Calculated properties

crystal; symmetry; method; electron density of states mass [m_e]; effective density of conduction states at 300 K [per cm³]; distance to the next conduction band [eV]; hole mass [m_e]; hole density of states mass [m_e]; effective density of valence states at 300 K [per cm³]
Y2SeF4; R-3m, #166; r²SCAN; 0.53; 9.7e+18; 0.26; 1.1; 4.1; 2.1e+20
HgGaSBr; P3m1; r²SCAN+rVV10; 0.24; 2.9e+18; 2.48; 0.62; 1.0; 2.5e+19